DFT results

Calculations on the vanadium vacancy in monoclinic TaVO$_5$ (P2$_1$/c, #14) (site 4e at 0.15 0.74 0.56, in the growth that favours it most) with r2SCAN with HSE06 band edges yield a formation energy (charge +3, Fermi level at VBM) of 0.22 eV. Calculations on electrons in the conduction band of monoclinic aluminum phosphate (AlPO$_4$) (P2$_1$, #4) with r2SCAN + SOC yield a Seebeck coefficient S at T = 300 K and doping concentration 1e+18 cm⁻³ of -419 μV K⁻¹.